Computed values

| compound | space group | case | method | result |
|---|---|---|---|---|
| Mg3AsP | P3m1 | - | DFT-HSE06 | calculated Eg^dir 2.20 eV |
| LiLaLuBiO6 | P21 | (001) surface | DFT-r2SCAN | γ_surf 0.90 J m-2 |
| NdNi2Ge2 | I4/mmm | - | DFT-r2SCAN | volumetric mass density 8.11 g/cm³; energy relative to the most stable decomposition products -47 meV/atom; density of states at the Fermi level 0.66 per eV per atom |
| AgGaP2S6 | P-31c | - | r²SCAN+rVV10 | compression modulus 35 GPa |
| Zn2BeSe3 | Cmc21 | - | DFT-HSE06 | calculated band gap 3.22 eV |
| Ti8Al4CN3 | P-3m1 | (01-12) surface | DFT-r2SCAN | γ_surf 2.12 J m-2 |
| PtTe2 | P-3m1 | - | r²SCAN+D4 | net magnetization 0.00 μB/atom |
| Sc3Ti5N5 | C2/m, No. 12 | - | DFT-r2SCAN | modulus of rigidity (G) 122 GPa; Young's modulus E 298 GPa |